Simulation summary

compound	space group	case	experimental value	theory	remark	result
Cu3Nb	P4/mmm, no. 123	-	-	PBEsol	-	density of states within about 0.2 eV of the Fermi level 0.530 states/eV per atom; mean Fermi velocity 5.243 10⁵ m/s; shear modulus (Hill average) 60.70 GPa; Young's modulus (Hill average) 162.7 GPa; elastic constant C11 256.2 GPa; elastic constant C12 112.4 GPa
ordered Sn0.25Ge0.75	P-4m2, no. 115	under biaxial strain of -0.5% in the (001) plane	-	r2SCAN	-	density of states within about 0.2 eV of the Fermi level 0.030 states/eV per atom; energy relative to the unstrained cell 0.669 meV/atom; mean in-plane stress, positive in tension -0.569 GPa
B20 MnSi	-	under biaxial strain of +0.75% in the (001) plane	unstrained MnSi (B20, P213): ordered moment 0.4 μB (for Mn, approximate, helical ordered state)	r2SCAN	-	density of states within about 0.2 eV of the Fermi level 0.279 states/eV per atom; spin polarisation near the Fermi level -53.51 %; largest spin moment on one atom 2.271 μB; energy relative to the unstrained cell 1.617 meV/atom; mean in-plane stress, positive in tension 2.850 GPa
Cd2Ir3Zr2	R-3m, no. 166	under uniaxial strain of +2.4% in the [1-100] direction, other dimensions fixed	-	rMS-RPBEl	-	density of states within about 0.2 eV of the Fermi level 0.512 states/eV per atom
rock-salt InN	Fm-3m	+3% uniaxial strain along [110]	-	MS-B86bl	-	density of states within about 0.2 eV of the Fermi level 0.060 states/eV per atom; energy relative to the unstrained cell 8.136 meV/atom; uniaxial stress, positive in tension 7.172 GPa
Al5CuRh4	P4/mmm, no. 123	-	-	HSE06	-	density of states within about 0.2 eV of the Fermi level 0.177 states/eV per atom
CMoNTi3	Imm2, no. 44	-	-	SOGGA	-	density of states within about 0.2 eV of the Fermi level 0.487 states/eV per atom
ScPdSn	P63mc	-	-	HSE06	doubtful	density of states within about 0.2 eV of the Fermi level 0.484 states/eV per atom